compound; space group; system; theory; remark; result
rhombohedral MgB (magnesium boride); R-3m, No. 166; (11-20) facet, thickness t = 9.4 Å; vdW-DF3-opt1; doubtful: it includes the strain energy of another functional's geometry; surface energy 1.69 J/m2
rhombohedral Ba4SSe3; R-3m, No. 166; -; LDA; -; mean electron mass 0.39 m_e
rhombohedral AsHSr; R3m, No. 160; -; r²SCAN+D3(BJ)-ATM; -; "calculated widest gap near the Fermi level 0.968 eV; calculated gap between filled and empty levels 0.968 eV"
orthorhombic Sc2IrCrO8 (scandium iridium chromium oxide); Cmmm, No. 65; neutral Cr on the Sc site, supercell size: 24 atoms; vdW-DF-cx; -; "density of states within about 0.4 eV of the Fermi level 0.540 states/eV per atom; spin polarisation near the Fermi level 25.63 %; net spin moment of the cell 3.87 μB; largest spin moment on one atom 1.814 μB"
tetragonal La5InSe4 (lanthanum indium selenide); I4/m, No. 87; (100) facet, thickness t = 9.7 Å; r2SCAN; -; surface energy 0.83 J/m2
monoclinic CdMg3Zn2O6 (cadmium magnesium zinc oxide); Cm, No. 8; -; MACE-MPA-0+D3(BJ) (machine-learned potential); -; bulk modulus 120 GPa
hexagonal S3SbSc4; P63/mmc, No. 194; neutral Sb on the Sc site (next to 3 S and 3 Sb), supercell size: 48 atoms; r2SCAN; -; "mean outward shift of the defect site's first shell of neighbours 0.238 Å; largest shift of a host atom 0.353 Å"
intermetallic NiAu2In; -; thin film exposing the (100) face, film thickness ca. 8 Å, Miller indices {110} in the underlying tetragonal lattice, Al substitution at the outermost In positions; vdW-DF-C09; -; work function 4.75 eV
monoclinic F6SrTe; C2/m, No. 12; -; HSE06; -; calculated band gap 5.70 eV
BaCaO2; Pnma; Sc substituting for Ba, 1 in 8; BLYP; doubtful: it includes the strain energy of another functional's geometry; substitution energy 1.11 eV
cubic intermetallic NiInSn; F-43m, No. 216; -; SevenNet-l3i5 (machine-learned potential); -; bulk modulus 79 GPa
monoclinic AuSn4Sb (gold tin antimonide); C2/c, No. 15; (110) facet, thickness t = 11.4 Å; HSE06; doubtful: it includes the strain energy of another functional's geometry; surface energy 0.29 J/m2
rhombohedral H2HfSe; R-3m, No. 166; neutral Li interstitial, 32-atom supercell, referenced to the pure elements; r²SCAN+D3(BJ); -; defect formation energy -1.39 eV
cubic BaMoO3; -; -; EV93; -; density of states within about 0.4 eV of the Fermi level 0.403 states/eV per atom
tetragonal intermetallic FeCo5Ga4; P4/mmm, No. 123; -; r2SCAN; doubtful; lowest optical phonon at the zone centre (negative if imaginary) 83.27 cm⁻¹
Li4Mg4Bi3As; P-43m; -; PBEsol; -; "longitudinal speed of sound in a polycrystal 3.865 km/s; transverse speed of sound in a polycrystal 2.316 km/s; elastic Debye temperature 264.7 K"
orthorhombic WAlO4 (tungsten aluminum oxide); Cmmm, No. 65; (100) facet, thickness t = 6.3 Å; WC; -; work function 6.92 eV
xifengite (Fe5Si3); -; Fe-site Sb (15-fold site), sublattice concentration 1/20; vdW-DF2; doubtful; net spin moment of the cell 28.84 μB
Mg2CdZnSe4; I-42m; (100) surface, 11.8 Å film; PBEsol; -; calculated band gap 0.66 eV
tetragonal CaNi4Si6 (calcium nickel silicide); I-42m, No. 121; Si-site Zn (8-fold site), sublattice concentration 1/18; HSE06; -; density of states within about 0.4 eV of the Fermi level 0.264 states/eV per atom
tetragonal intermetallic ZrTi4; I4/m, No. 87; (110) facet, thickness t = 13.9 Å; HSEsol; doubtful: it includes the strain energy of another functional's geometry; surface energy 2.11 J/m2
monoclinic AlAs2In5Sb4; Pm, No. 6; In-site Sn (site 1 of 5), sublattice concentration 1/10; r2SCAN; -; calculated gap between filled and empty levels 0.000 eV
intermetallic AlCu; -; thin film exposing the (010) face, ca. 8 Å thick, in the ordered crystal's own setting, outermost Al sites occupied by Sn; r2SCAN; -; density of states within about 0.2 eV of the Fermi level 0.274 states/eV per atom
trigonal intermetallic AgCu4Al3; P3m1, No. 156; (11-20) facet, thickness t = 4.1 Å; r2SCAN; -; surface energy 1.29 J/m2